## HfZrO4 (Pc), Ga on Hf's site next to Si on Hf's site, polar orthorhombic phase, Hf and Zr in alternate (001) planes, charge 0, spin 1/2, about C1 symmetry, nucleus: Si with 6 O at 1.74 to 1.91 Å, part of the defect, 1.74 Å from the atom with the most spin
hybrid DFT (HSE06) results
remark: a lower, rearranged state exists; the isotropic part lacks core polarization
²⁹Si principal hyperfine coupling constant (smallest in magnitude): 32.2 MHz
intermediate-magnitude principal value of the ²⁹Si hyperfine tensor: 34.3 MHz
silicon-29 hyperfine interaction along the principal axis of strongest coupling: 35.4 MHz

## 4H-SiC, F-Mg pair (F_C–Mg_Si), 4H host, defect with charge -1 and Cs point-group symmetry
HSE06 at r2SCAN's lattice results
length of the defect's F-Si bond: 1.637 Å

## gas-phase reaction of MoCl4 with Cl2 giving the oxidative-addition product MoCl6
PW6B95-D3(BJ) on a saddle from the learned potential OrbMol-v2 results
remark: not checked against measurements; DFT didn't confirm this saddle
electronic energy of the singlet transition state relative to the separated reactants: 53.5 kJ/mol

## clean Rh(111), band of the skeletal bend at Ni bonded to three C and three Rh (mixed with the skeletal bend at C bonded to Ni and O; Rh-C stretch of C bonded to Ni, O and Rh; one mode per cell) at the reacting site after the step Ni(CO)4 → Ni(CO)3* + CO*, slab model with a cell area of 1.0 nm²
r2SCAN+rVV10 results
remark: the product may have lower forms
relative weight of the specified vibration in the band: 35 %

## Zn3MgSe4 (P-43m), As interstitial defect (As_i), ordered alloy
hybrid DFT (HSE06) results
remark: a lower state may be missing; a further charge may be stable; this method missed its lab check
lowest stable charge state: -1 e

## the reaction 1/2 [RuCl2(CO)3]2(g) + 7 AlH3(N(CH3)3)(g) → RuAl6(s) + AlHCl2(g) + 7 N(CH3)3(g) + 3 CO(g) + 10 H2(g)
optB88-vdW//rev-vdW-DF2 results
remark: this method missed its lab check, putting depositions too far uphill
ΔEel for the reaction: 0.60 eV
Gibbs free energy change at 200 °C for gaseous reactants and products each at 1 bar: -8.20 eV
Gibbs free energy change at 300 °C for gaseous reactants and products each at 1 bar: -9.88 eV
Gibbs free energy change at 400 °C for gaseous reactants and products each at 1 bar: -11.58 eV

## the gas-phase oxidative addition Ru(C2H5)Cp(CO) + HF → RuH(C2H5)CpF(CO)
PW6B95-D3(BJ)//ωB97X-D3(BJ) results
remark: the same calculation in ωB97M-V missed its lab check on activation energies; part of the path wasn't followed, so the barrier may be higher
298 K activation enthalpy for the singlet channel measured from the separated-reactant asymptote: 88.0 kJ/mol

## AlGa7As8 (F-43m), Mg incorporated on the Ga sublattice (Mg_Ga), ordered alloy, 24g, 4 As first neighbours averaging 2.46 Å, optimal growth conditions for this defect, elemental-referenced chemical potentials -1.28 eV for Mg and -0.85 eV for Ga
r2SCAN with HSE06 band edges results
remark: not checked against measurements
ΔEf(q = -1) with the Fermi energy at the VBM: 1.13 eV
defect formation energy at mid-gap: 0.39 eV

## CoSi2 (Fm-3m), randomly placed Sb atoms on Si sites, 12.1 per 100 lattice sites, or 18% of the Si sites, atoms at rest, averaged over directions
r2SCAN + Kubo-Greenwood on PBEsol geometries results
residual (zero-temperature) resistivity: 16.7 uOhm cm
ρ_res/c (c = defect concentration): 1.4 μΩ cm per % of sites

## reaction Ni(iPr-dad)* + O* → Ni* + CH3CH(CH3)NCH(O)CHNCH(CH3)CH3* on Ni(111), iPr-dad: 1,4-diisopropyl-1,4-diazabutadiene
harmonic transition-state theory on rev-vdW-DF2 results
remark: this method missed its lab check on barriers; the saddle is only one stage's, and another may be higher; DFT didn't follow the whole path
200 °C forward rate constant per site at unit coverages, log10(k/s⁻¹): -5.7
300 °C forward rate constant per site at unit coverages, log10(k/s⁻¹): -2.4
400 °C forward rate constant per site at unit coverages, log10(k/s⁻¹): 0.0
log₁₀(k_−1/s⁻¹), reverse step, per site with θ = 1 for each reacting adsorbate, T = 300 °C: 10.8

## Si–C bond cleavage in the SiC or SiCO cluster model Si(OH)3-CH2SiH3 by HF in aqueous solution, 1 M etchant, 3 more waters treated explicitly, associative channel, distinct from the lowest-lying path found
ωB97M-V/C-PCM//B3LYP-D4 results
remark: this method missed its lab check
ΔG‡ at 25 °C (maximum rise in G from the reactants or any prior minimum): 162.4 kJ/mol

## α-cristobalite SiO2(101) with 2.4 OSiMe3 and 2.4 OH per nm², surface Si atom (bonded to O and 2 C, and to O of the adsorbate; 1.4 Å below the adsorbate-free surface's top heavy atom) beside reacted HCHO (turned into C2H5O (with CH3 from the slab, on Si)), coverage 0.61 per nm²
r2SCAN ΔSCF on r2SCAN+rVV10 geometries results
remark: its lab check passed, but had no case like this; one of several forms of this termination; other products may be lower
binding energy Eb of the silicon 2p3/2 level with respect to the vacuum level of the surface without adsorbates (calibrated to one measured line): 106.62 eV
ΔEB(Si 2p3/2) relative to the substrate line: -1.23 eV
initial-state Si 2p3/2 chemical shift referenced to the substrate signal: -1.05 eV
final-state (screening) contribution to the Si 2p3/2 binding energy shift from the substrate line: -0.18 eV

## free-standing θ-Al2O3(010) slab (C2/m) with 10 cation layers, indexing cell 11.8 Å × 2.9 Å × 5.6 Å, HF uptake of 3 per 64 Å² per side
LDA on r2SCAN+rVV10 geometries results
remark: not checked against measurements
surface energy σ (mean of both faces, relative to the crystal and free HF at 0 K): 0.13 J/m²
energy relative to bulk corundum (α phase, R-3c) and isolated HF at 0 K: 153.4 meV per cation
energy of the parent crystal relative to bulk α (corundum, R-3c): 127.8 meV per cation
energy of adsorption on the initially bare film, per HF (negative when energetically favoured): -2.511 eV

## GaP (F-43m) with C on 3.12% of the Ga sites (7.7×10²⁰ cm⁻³), periodic array of neutral dopants, at the undoped r2SCAN lattice, no spin-orbit coupling
TASK on r2SCAN geometries results
remark: not checked against measurements
computed mean in-gap impurity-band position ⟨EIB⟩ − E_VBM (minority spin): 1.75 eV
computed bottom of the in-gap minority-spin impurity band, measured from the valence band maximum: 1.34 eV
computed minority-spin in-gap impurity band maximum above the valence band edge: 1.87 eV
occupied fraction of the minority-spin impurity band in the gap: 25 %
C site-projected character of the minority-spin impurity band (IB) within the bandgap: 20 %
degree of localisation of the minority-spin in-gap impurity band on the atoms neighbouring C: 35 %

## bixbyite Y2O3, Si-vacancy pair (Si_Y–V_Y), -1 charge state, spin-1/2, at Y sites with 6 and 6 O neighbors at average distances of 2.28 and 2.28 Å respectively, near-C1 symmetry
PBEsol on HSE06 geometries results
remark: this charge is never the stable one
N↑ − N↓ summed over all O atoms: 1.02 electrons
N↑ − N↓ summed over all Si atoms: 0.00 electrons
N↑ − N↓ summed over all Y atoms: -0.02 electrons

## clean Ti(0001), ordered monolayer of the amine C8H19N (R-NH2 → RNH2*, R = octyl), coverage 5.39 molecules nm⁻², 2 per surface cell
rev-vdW-DF2 results
remark: this kind of calculation missed its lab check; r2SCAN+rVV10's magnetism here may be an artefact; without spin, though the layer may be magnetic
d_SAM (top uncoated-surface atom to top adsorbate atom, excl. H): 12.0 Å

## Ni2Al3 (P-3m1), Mo migration by the vacancy mechanism, on Ni's site, paired with a vacancy of Ni, rich limits set by the pure elements or spontaneous vacancies, ignoring other compounds
DFT (r2SCAN) results
remark: this method missed its lab check; an upper bound; diffusion in real samples may be far faster
activation energy of diffusion with equilibrium vacancies, Ni-rich: 3.70 eV
activation energy of diffusion with equilibrium vacancies, Al-rich: 2.11 eV

## In-Ga-Zn oxide (amorphous, 5:1:6 metal atomic ratio), O atom (bonded to 1 In and 3 Zn; 2.54 Å from the defect) at interstitial H (charge -1; as a hydroxyl; nearest metals Zn at 2.3 Å, Zn at 2.4 Å, Zn at 2.5 Å, In at 2.5 Å and Zn at 2.8 Å)
DFT (r2SCAN) results
remark: not checked against measurements; a learned potential made the glass; it may ionize in a larger cell; metals trap two of the electrons, and in HSE06 such forms are almost never as stable as charge +1; without the cell's charged background, about 0.2 eV higher per unit of positive charge; with the core hole its sign may differ
initial-state O 1s core-level shift (CLS) from the mean O binding energy in the defect-free film: -0.05 eV
initial-state O 1s core-level binding energy shift relative to the same atom in the defect-free structure: 0.04 eV

## Ca-Si co-doped h-BN-like AlN (16.7% Ca, 16.7% Si of cation sites), constrained to be planar, wz (0001) in-plane lattice, ε∥ = -2%, 1 SQS, Al32Ca8Si8N48
r2SCAN+rVV10 results
average Bader charge per Al atom: 2.48 e
average Bader charge per Ca atom: 1.41 e
average Bader charge per Si atom: 3.13 e
average Bader charge per N atom: -2.41 e

## a-GaZnO (Ga:Zn = 1:2), Ga atom (with a share of the trapped electrons; neighbours O at 1.87, 1.89 and 1.93 Å; nearest metal Zn at 2.43 Å; 4.1 Å from the defect) at interstitial H (charge -1; as a hydroxyl; nearest metals Ga at 2.3 Å, Zn at 2.4 Å, Zn at 2.6 Å, Zn at 2.7 Å and Zn at 3.0 Å)
LAK ΔSCF on r2SCAN geometries results
remark: not checked against measurements; a learned potential made the glass; metals trap two of the electrons, and in HSE06 such forms are almost never as stable as charge +1; includes a lasting rearrangement of the glass; without the cell's charged background, about 0.2 eV higher per unit of positive charge
Ga 2p BE shift vs. mean Ga BE of the defect-free film: -1.00 eV

## non-crystalline HfO2 layer over a non-crystalline In2O3 underlayer, added N atom (bonded to 2 In at 2.04 to 2.08 Å and 2 Hf at 2.06 to 2.18 Å; 0.1 Å into the amorphous In2O3 from the interface) at an O vacancy with 2 N in place of 2 O beside it (charge +6; 0.7 Å into the amorphous In2O3 from the interface) in a stack
hybrid DFT (HSE06) results
remark: one small model of the interface; includes a wider rearrangement of the stack; an unsure alignment; atoms move off their sites; the defect has rebonded away from its first site
ground-state N partial charge from intrinsic atomic orbitals: -0.91 e

## reaction 2 Ru(Me-amd)2(CO)2(g) + 3 SiH3N(CH3)2(g) → Ru2Si3(s) + 4 CH3NCCH2(g) + 3 CH3NCH2(g) + 4 HCN(g) + 4 CO(g) + 12 H2(g), Me-amd: N,N'-dimethylacetamidinate
RPBE//rev-vdW-DF2 results
remark: this method missed its lab check, putting depositions too far uphill
ΔEel for the reaction: 15.25 eV
Gibbs free energy change at 200 °C for gaseous reactants and products each at 1 bar: -2.16 eV
Gibbs free energy change at 300 °C for gaseous reactants and products each at 1 bar: -5.18 eV
Gibbs free energy change at 400 °C for gaseous reactants and products each at 1 bar: -8.23 eV

## AlOs (Pm-3m), Ca incorporated on the Os sublattice (Ca_Os), chemical-potential range limited by precipitation of the pure elements or by vacancies forming spontaneously, without other compounds as competing phases
DFT (r2SCAN) results
remark: not checked against measurements
dissolution energy of Ca from bulk Ca (Os-rich): 2.35 eV
dissolution energy of Ca from bulk Ca (Al-rich): 1.47 eV

## perovskite BaZrO3 with 2 Er for Zr and 1 O vacancy in 8 formula units, lowest arrangement found, stress-free, space group Pmm2, pseudocubic axes a ≤ b ≤ c
r2SCAN+rVV10 results
remark: not checked against measurements
a-axis lattice constant: 4.194 Å
lattice constant b: 4.221 Å
unit cell parameter c: 4.234 Å
V/f.u.: 74.96 Å3
mean angle subtended at a shared anion by adjacent octahedral cations: 170.8 °

## diffusion of the pair of substitutional P and a vacancy on Cu sites along the Σ5 (310)[001] symmetric tilt grain boundary in θ-CuAl2
DFT (r2SCAN) results
remark: not checked against measurements; a lower path may exist
barrier height for diffusive migration along [001]: 1.28 eV

## In diffusion along the Σ11 (113)[1-10] symmetric tilt grain boundary in fcc Cu
DFT (r2SCAN) results
remark: this method missed its lab check
energy difference between substitutional In and the most stable state of In there: 0.00 eV
energy difference between the substitutional In–vacancy pair on Cu sites and the most stable state of In there: 0.49 eV

## amorphous In-Ga-Zn oxide (In:Ga:Zn = 2:1:2), O atom (bonded to 4 In at 2.05 to 2.20 Å), defect-free, quenched sample 7
LAK on r2SCAN geometries results
remark: such values missed their lab check; a learned potential made the glass
C_Q(¹⁷O): -2.15 MHz

## amorphous InGaZnO4 of low density (5.53 g/cm³), metal with a share of the trapped electrons at an O vacancy (charge 0)
HSE06 on r2SCAN geometries results
remark: such values missed their lab check, which had only other elements; a learned potential made the glass; some sites may ionize in a larger cell; some sites include a lasting rearrangement of the glass
¹¹⁵In C_Q magnitude (mean of 26 In sites): 285 MHz
smallest ¹¹⁵In NMR quadrupolar coupling magnitude C_Q among 26 sites where the atom in question is indium: 101 MHz
¹¹⁵In nuclear quadrupole coupling constant C_Q (absolute value, maximum over 26 indium sites): 459 MHz
site-to-site variation in the absolute ¹¹⁵In quadrupole coupling constant C_Q (1σ, 26 indium sites): 89 MHz

## freestanding (001)-oriented ZrO2 thin film 6 cation layers thick, cut from the ferroelectric orthorhombic Pca2_1 phase, polar axis [001], 1 × (O → NH) per side per 27 Å², surfaces named by the polarization before relaxation
LDA on r2SCAN+rVV10 geometries results
remark: not checked against measurements; the film left that phase as it relaxed, and what it became depends on the search; rough, as the bare film leaves this phase
ΔE_rxn of the bare slab with NH3, evolving H2O, per O exchanged for NH (negative if exothermic): 1.071 eV

## aqueous cleavage of the Si-H bond of SiF3-H by F⁻ with NH4⁺, 3 additional explicit water molecules, 1 M preassociated etchant, associative pathway
DLPNO-CCSD(T)/CBS//B3LYP-D4 plus ωB97M-V/SMD solvation results
remark: this method missed its lab check
complexation free energy at 25 °C (reactant complex minus separated reactants): 32.0 kJ/mol
relative Gibbs energy of intermediate 1 (adduct, 25 °C, separated reactants = 0): -26.7 kJ/mol
Gibbs free energy of TS2 (Si–O bond formation) relative to the separated reactants at 25 °C: -7.9 kJ/mol
Gibbs free energy change from the separated reactants to the second intermediate, an adduct, at 25 °C: -8.9 kJ/mol
Gibbs energy of the third transition state relative to the separated reactants (Si-H breaks and 3 H transfers, 25 °C): 51.7 kJ/mol
Gibbs free energy of the product complex relative to the separated reactants at 25 °C: -116.1 kJ/mol

## Mg atom migration along the coincidence-matched Cu(111)/TiN(111) heterointerface with Ti-terminated TiN, surface cell ratio 4:3, misorientation 30°, ε1 = -2.4% and ε2 = -2.4% in TiN
DFT-PBEsol results
remark: the same calculation in r2SCAN missed its lab check; an idealized interface
energy difference between substitutional Mg and the most stable state of Mg there: 0.00 eV
energy difference between the substitutional Mg–vacancy pair on Cu sites and the most stable state of Mg there: 0.81 eV

## the reaction Ir(cod)(Cp)* → Ir(cyclo[CCHCHCHCH])(cod)* + H* on Ir(211) precovered with 5.5 H per nm², 1.82 nm² cell, cod: 1,5-cyclooctadiene
harmonic transition-state theory on RPBE//rev-vdW-DF2 results
remark: the barrier may be far too high, as the path may not begin at the reactant's lowest pose; may be too fast, as any rise to the separated fragments isn't counted
log10(sr) at 300 °C, with sr the reactive sticking coefficient without blocking by the layer: -14.7